Simulation summary

## C5H11N (space group P21/c)
r²SCAN+rVV10 shifted to the HSE06 gap results
direct absorption edge (α = 1 μm⁻¹): 5.85 eV
calculated offset of the absorption onset above the band gap: 0.14 eV
direct absorption edge (α = 10 μm⁻¹): 6.64 eV
α_direct at λ = 589 nm: 0.00 per μm
theoretical maximum power conversion efficiency of a 0.5 μm thick solar cell from direct absorption: 0.0 %

## Li5Co2MnO8 (space group P1)
r²SCAN+U shifted to the HSE06 gap results
direct absorption edge (α = 1 μm⁻¹): 2.79 eV
calculated offset of the absorption onset above the band gap: 0.02 eV
direct absorption edge (α = 10 μm⁻¹): 3.24 eV
α_direct at λ = 589 nm: 0.00 per μm
theoretical maximum power conversion efficiency of a 0.5 μm thick solar cell from direct absorption: 7.1 %

## Ra3In2MoO9 (space group P-3m1, no. 164)
r²SCAN shifted to the HSE06 gap results
direct absorption edge (α = 1 μm⁻¹): 3.16 eV
calculated offset of the absorption onset above the band gap: 0.14 eV
direct absorption edge (α = 10 μm⁻¹): 3.95 eV
α_direct at λ = 589 nm: 0.00 per μm
theoretical maximum power conversion efficiency of a 0.5 μm thick solar cell from direct absorption: 2.7 %

## PbInGaF6 (space group P312, no. 149)
r²SCAN shifted to the HSE06 gap results
direct absorption edge (α = 1 μm⁻¹): 4.41 eV
calculated offset of the absorption onset above the band gap: 0.18 eV
direct absorption edge (α = 10 μm⁻¹): 4.43 eV
α_direct at λ = 589 nm: 0.00 per μm
theoretical maximum power conversion efficiency of a 0.5 μm thick solar cell from direct absorption: 0.0 %

## Mg2MnO2(BO3) (space group Pbam, no. 55)
r²SCAN+U shifted to the HSE06 gap results
direct absorption edge (α = 1 μm⁻¹): 2.94 eV
calculated offset of the absorption onset above the band gap: 0.02 eV
direct absorption edge (α = 10 μm⁻¹): 4.88 eV
α_direct at λ = 589 nm: 0.00 per μm
theoretical maximum power conversion efficiency of a 0.5 μm thick solar cell from direct absorption: 4.6 %

## C11H18N4S3 (space group P21, no. 4)
r²SCAN+rVV10 shifted to the HSE06 gap results
direct absorption edge (α = 1 μm⁻¹): 3.68 eV
calculated offset of the absorption onset above the band gap: 0.33 eV
direct absorption edge (α = 10 μm⁻¹): 3.73 eV
α_direct at λ = 589 nm: 0.00 per μm
theoretical maximum power conversion efficiency of a 0.5 μm thick solar cell from direct absorption: 0.6 %

## ZnTiSiO5 (space group Cc, no. 9)
r²SCAN shifted to the HSE06 gap results
direct absorption edge (α = 1 μm⁻¹): 5.02 eV
calculated offset of the absorption onset above the band gap: 0.22 eV
direct absorption edge (α = 10 μm⁻¹): 5.15 eV
α_direct at λ = 589 nm: 0.00 per μm
theoretical maximum power conversion efficiency of a 0.5 μm thick solar cell from direct absorption: 0.0 %

## Zn3V4(PO4)6 (space group P-1, no. 2)
r²SCAN+U shifted to the HSE06 gap results
direct absorption edge (α = 1 μm⁻¹): 3.29 eV
calculated offset of the absorption onset above the band gap: 0.01 eV
direct absorption edge (α = 10 μm⁻¹): 4.89 eV
α_direct at λ = 589 nm: 0.00 per μm
theoretical maximum power conversion efficiency of a 0.5 μm thick solar cell from direct absorption: 1.5 %

## TlSrTaS4 (space group P21/m, no. 11)
r²SCAN+rVV10 shifted to the HSE06 gap results
direct absorption edge (α = 1 μm⁻¹): 3.72 eV
calculated offset of the absorption onset above the band gap: 0.37 eV
direct absorption edge (α = 10 μm⁻¹): 3.80 eV
α_direct at λ = 589 nm: 0.00 per μm
theoretical maximum power conversion efficiency of a 0.5 μm thick solar cell from direct absorption: 0.5 %

## Ba2ErBiO6 (space group C2/m, no. 12)
r²SCAN shifted to the HSE06 gap results
remark: 4f levels left out
direct absorption edge (α = 1 μm⁻¹): 4.04 eV
calculated offset of the absorption onset above the band gap: 0.37 eV
direct absorption edge (α = 10 μm⁻¹): 4.41 eV
α_direct at λ = 589 nm: 0.00 per μm
theoretical maximum power conversion efficiency of a 0.5 μm thick solar cell from direct absorption: 0.1 %

## Mg2MnSbO6 (space group P1, no. 1)
r²SCAN+U shifted to the HSE06 gap results
direct absorption edge (α = 1 μm⁻¹): 2.95 eV
calculated offset of the absorption onset above the band gap: 0.02 eV
direct absorption edge (α = 10 μm⁻¹): 4.21 eV
α_direct at λ = 589 nm: 0.00 per μm
theoretical maximum power conversion efficiency of a 0.5 μm thick solar cell from direct absorption: 3.7 %

## NiCr2GeO6 (space group R3, no. 146)
r²SCAN+U shifted to the HSE06 gap results
direct absorption edge (α = 1 μm⁻¹): 4.52 eV
calculated offset of the absorption onset above the band gap: 0.10 eV
direct absorption edge (α = 10 μm⁻¹): 4.76 eV
α_direct at λ = 589 nm: 0.00 per μm
theoretical maximum power conversion efficiency of a 0.5 μm thick solar cell from direct absorption: 0.0 %

## Ni3PtO2(BO3)2 (space group C2/m, no. 12)
r²SCAN+U shifted to the HSE06 gap results
direct absorption edge (α = 1 μm⁻¹): 3.70 eV
calculated offset of the absorption onset above the band gap: 0.12 eV
direct absorption edge (α = 10 μm⁻¹): 3.89 eV
α_direct at λ = 589 nm: 0.00 per μm
theoretical maximum power conversion efficiency of a 0.5 μm thick solar cell from direct absorption: 0.6 %

## RbMnCl3·2H2O (space group P-1)
r²SCAN+U shifted to the HSE06 gap results
direct absorption edge (α = 1 μm⁻¹): 5.82 eV
calculated offset of the absorption onset above the band gap: 0.51 eV
direct absorption edge (α = 10 μm⁻¹): 6.70 eV
α_direct at λ = 589 nm: 0.00 per μm
theoretical maximum power conversion efficiency of a 0.5 μm thick solar cell from direct absorption: 0.0 %

## Ba(BF4)F (space group Pmn21, no. 31)
r²SCAN shifted to the HSE06 gap results
direct absorption edge (α = 1 μm⁻¹): 10.13 eV
calculated offset of the absorption onset above the band gap: 0.12 eV
direct absorption edge (α = 10 μm⁻¹): 10.60 eV
α_direct at λ = 589 nm: 0.00 per μm
theoretical maximum power conversion efficiency of a 0.5 μm thick solar cell from direct absorption: 0.0 %

## iodine oxytrifluoride (space group P212121, no. 19)
r²SCAN+rVV10 shifted to the HSE06 gap results
direct absorption edge (α = 1 μm⁻¹): 4.93 eV
calculated offset of the absorption onset above the band gap: 0.07 eV
direct absorption edge (α = 10 μm⁻¹): 5.22 eV
α_direct at λ = 589 nm: 0.00 per μm
theoretical maximum power conversion efficiency of a 0.5 μm thick solar cell from direct absorption: 0.0 %